According to optB86b-vdW, substitutional gallium on the mercury site (Ga_Hg) in In₄HgSeTe₂ in No. 10 (substitution level 1/4) (remark: doubtful: it includes the strain energy of another functional's geometry) has a substitution energy E_sub of 0.16 eV.
According to PET-OMat-S (machine-learned potential), substitutional copper on the cobalt site (Cu_Co) in TiVMoCo in No. 99 (substitution level 1/8) has a substitution energy E_sub of 0.54 eV.
At the mBEEF level, substitutional silver on the platinum site (Ag_Pt) in CrPtPd₆ in No. 123 (substitution level 1/4) (remark: doubtful: it includes the strain energy of another functional's geometry) shows a substitution energy E_sub of 0.06 eV.
According to r²SCAN, substitutional carbon on the nitrogen site (C_N) (1-fold site) in LiN₃ in No. 166 (substitution level 1/24) has a substitution energy E_sub of 2.69 eV.
According to DFT-LDA, substitutional cobalt on the copper site (Co_Cu) in CaCuAs in No. 157 (substitution level 1/9) (remark: doubtful: it includes the strain energy of another functional's geometry) has a substitution energy E_sub of 1.42 eV.
According to MACE-MPA-0 (machine-learned potential), substitutional iridium on the titanium site (Ir_Ti) in ilmenite-type MgTiO₃ (substitution level 1/8) has a substitution energy E_sub of 7.92 eV.
At the WC level, substitutional selenium on the oxygen site (Se_O) (3-fold site) in MgNi₄O₈ in No. 166 (substitution level 1/16) (remark: not the ground state; doubtful: it includes the strain energy of another functional's geometry) shows a substitution energy E_sub of 1.35 eV.
According to optB86b-vdW, substitutional nitrogen on the carbon site (N_C) (next to 1 Ti and 3 W) in WTiSiC₃ in No. 156 (substitution level 1/12) (remark: doubtful: it includes the strain energy of another functional's geometry) has a substitution energy E_sub of -1.95 eV.
At the TM level, substitutional zirconium on the hafnium site (Zr_Hf) in HfRhNiZn in No. 119 (substitution level 1/8) (remark: doubtful: it includes the strain energy of another functional's geometry) shows a substitution energy E_sub of 0.19 eV.
According to GGA-PBEsol, Nb substituting for Cr in L12 CrPt3 in Pm-3m (1 in 8) has a substitution energy E_sub of -1.85 eV.
According to N12, substitutional iron on the platinum site (Fe_Pt) (next to 8 Nb and 4 Pt) in Nb₂Pt₃ in No. 12 (substitution level 1/21) (remark: doubtful: it includes the strain energy of another functional's geometry) has a substitution energy E_sub of 1.52 eV.
At the MACE-MPA-0 (machine-learned potential) level, Sb substituting for Si in In2Si2O7 in Fd-3m (1 in 8) shows a substitution energy E_sub of 4.24 eV.
At the GGA-PBEsol level, substitutional calcium on the titanium site (Ca_Ti) in tetragonal SrTiO₃ in No. 140 (substitution level 1/8) (remark: doubtful) shows a substitution energy E_sub of 6.77 eV.
At the GGA-PBEsol level, substitutional nitrogen on the selenium site (N_Se) (3-fold site) in LaRh₆Se₈ in No. 148 (substitution level 1/16) shows a substitution energy E_sub of 1.48 eV.
According to HSE, substitutional niobium on the vanadium site (Nb_V) in VRh₃ in No. 221 (substitution level 1/8) has a substitution energy E_sub of -0.71 eV.
According to r²SCAN, a substitutional sodium impurity (Na_Au) in fcc Au (substitution level 1/27) has a substitution energy E_sub of -0.88 eV.
At the SevenNet-0 (machine-learned potential) level, substitutional tin on the arsenic site (Sn_As) (site 6 of 6) in ordered GaP₀.₁₂₅As₀.₇₅Sb₀.₁₂₅ in No. 6 (substitution level 1/12) shows a substitution energy E_sub of 1.01 eV.
According to r2SCAN+D4, Cl substituting for S (site 2 of 3) in InGaS3 in P61 (1 in 18) (remark: doubtful: it includes the strain energy of another functional's geometry) has a substitution energy E_sub of 0.63 eV.
According to r2SCAN+D3(BJ)-ATM, Si substituting for Ge (site 1 of 2) in ZrTiGe2O8 in P2 (1 in 4) has a substitution energy E_sub of -3.02 eV.
At the PET-OMAD-S (machine-learned potential) level, substitutional sulfur on the bromine site (S_Br) (site 1 of 2) in ordered AgSn₀.₅Ge₀.₅Br₃ in No. 146 (substitution level 1/18) shows a substitution energy E_sub of 0.80 eV.
At the GGA-PBEsol level, substitutional tin on the carbon site (Sn_C) (site 1 of 6) in Nb₂WSi₃C₆ in No. 156 (substitution level 1/24) shows a substitution energy E_sub of 5.68 eV.
At the r²SCAN level, substitutional cadmium on the indium site (Cd_In) (site 1 of 2) in Mg₁₂AuIn₃ in No. 123 (substitution level 1/6) shows a substitution energy E_sub of 0.25 eV.
According to BEEF-vdW, substitutional nitrogen on the sulfur site (N_S) in Pu₂O₂S in No. 164 (substitution level 1/6) (remark: doubtful: it includes the strain energy of another functional's geometry) has a substitution energy E_sub of 2.59 eV.
According to GAM, substitutional barium on the potassium site (Ba_K) in KCu₄S₃ in No. 123 (substitution level 1/4) (remark: doubtful: it includes the strain energy of another functional's geometry) has a substitution energy E_sub of -1.42 eV.